Relaxed structures from a DFT study of Hf(MeCp)2Me(OMe) adsorbed on amorphous Si2N2O with 1.7 NH2, 3.4 OH and 3.4 NH per nm²

They can include metastable forms and reference structures, such as a clean host or a free molecule. Learned potentials proposed many of the starting structures, and made any amorphous part.

A slab (C14H44HfN38O19Si35), relaxed in r2SCAN+rVV10 with the first 43 atoms held:
151
Lattice="10.922 0 0 0.0679 10.7905 0 0 0 36" pbc="T T F"
H 0.708 9.594 5
H 10.115 7.177 5.79
N 0.896 10.101 5.853
H 7.609 5.787 5.981
H 4.85 7.588 6.139
H 3.106 3.447 6.18
H 0.412 4.178 6.151
H 6.426 8.573 6.28
H 3.903 5.499 6.486
H 7.761 3.693 6.649
O 9.733 1.228 6.785
H 4.053 0.94 6.923
N 7.094 8.241 6.956
Si 10.594 10.637 6.956
N 2.712 3.195 7.079
Si 4.576 6.609 7.206
Si 7.427 6.565 7.23
Si 10.137 7.73 7.165
N 9.49 9.339 7.226
N 7.232 0.273 7.261
Si 1.631 9.395 7.302
H 3.095 9.39 7.338
N 7.762 3.068 7.436
Si 1.142 3.917 7.402
H 6.286 0.528 7.525
Si 8.35 1.5 7.583
N 0.922 7.84 7.628
Si 3.59 1.934 7.909
Si 7.85 9.495 7.861
N 6.018 6.035 8.082
N 8.939 6.819 8.06
N 0.775 10.541 8.269
N 3.588 7.161 8.469
O 0.424 2.97 8.571
N 1.164 5.246 8.554
Si 1.85 6.815 8.665
O 4.874 2.335 8.835
O 2.588 1.441 9.069
Si 8.107 3.356 9.133
N 8.503 1.684 9.304
N 9.365 4.446 9.44
Si 9.002 6.091 9.548
Si 0.161 4.258 9.594
Si 1.458 0.439 9.608
N 7.655 9.658 9.614
Si 6.16 5.465 9.727
N 6.686 3.828 9.954
Si 3.833 7.179 10.19
Si 7.766 0.537 10.258
Si 5.568 2.563 10.289
O 10.332 6.609 10.296
N 2.102 7.258 10.348
O 2.446 10.035 10.276
N 7.521 6.308 10.383
O 4.796 5.893 10.498
N 0.427 1.041 10.88
N 6.265 1.108 10.97
O 4.386 8.374 11.15
Si 1.805 8.78 11.077
N 0.133 9.106 11.087
O 4.598 3.362 11.297
N 0.424 4.02 11.318
Si 7.956 9.212 11.328
N 8.799 10.728 11.541
Si 10.418 7.638 11.562
Si 10.467 10.616 11.684
Si 0.831 2.416 11.859
Si 7.994 6.402 12.024
N 8.815 7.909 11.981
N 2.449 2.22 12.319
N 6.63 9.345 12.426
Si 5.922 0.195 12.467
Si 3.674 3.37 12.594
Si 10.746 5.069 12.704
N 0.363 6.736 12.706
N 2.309 8.68 12.729
Si 3.985 8.982 12.669
N 8.98 5.144 12.75
N 4.307 10.691 12.779
O 3.16 4.817 13.086
O 10.885 2.16 13.246
N 6.855 6.436 13.274
O 10.74 10.485 13.312
Si 3.239 1.139 13.435
O 6.598 1.047 13.698
Si 6.451 8.089 13.694
Si 1.375 7.666 13.787
N 4.36 2.438 13.886
O 6.755 3.772 14.013
Si 7.735 5.074 14.002
N 4.784 8.209 13.957
Si 0.321 0.907 14.235
N 0.595 4.574 14.158
Si 6.001 2.378 14.432
H 4.261 7.444 14.381
H 0.34 3.67 14.526
Si 2.24 5.014 14.453
H 10.825 9.137 14.48
N 2 0.745 14.551
N 2.353 6.672 14.78
O 0.477 8.473 14.89
O 7.359 8.473 15.007
H 8.016 7.801 15.233
H 2.234 0.199 15.374
H 3.356 3.363 15.379
N 8.424 5.407 15.518
H 9.512 0.952 15.641
H 9.434 5.416 15.577
O 10.473 1.011 15.654
O 2.821 4.119 15.681
H 2.31 6.91 15.775
H 3.172 9.193 15.881
N 6.236 2.179 16.104
H 7.999 5.112 16.384
H 5.922 1.322 16.542
H 4.81 5.391 16.526
H 5.765 9.388 16.48
H 6.086 2.961 16.725
C 3.569 9.536 16.827
H 6.655 7.321 16.916
C 4.947 9.61 17.149
H 0.339 6.727 17.264
H 0.862 9.347 17.262
H 1.226 5.199 17.49
C 5.193 5.735 17.479
C 6.148 6.763 17.686
O 2.319 6.925 17.77
H 0.888 0.182 17.932
C 1.112 6.225 17.859
C 2.806 9.892 17.968
H 3.21 3.94 18.074
C 1.316 9.947 18.052
Hf 3.962 7.691 18.468
C 5.044 10.003 18.504
C 4.745 5.271 18.743
H 0.775 6.183 18.901
C 3.753 4.181 18.988
H 0.959 9.58 19.016
C 3.73 10.168 19.006
C 6.291 6.942 19.08
H 5.958 10.134 19.064
H 4.252 3.27 19.335
H 6.94 7.655 19.566
C 5.424 6.03 19.726
H 3.028 4.463 19.755
H 3.469 10.454 20.014
C 3.153 7.71 20.566
H 2.238 8.311 20.609
H 5.296 5.927 20.792
H 2.886 6.691 20.869
H 3.833 8.102 21.329
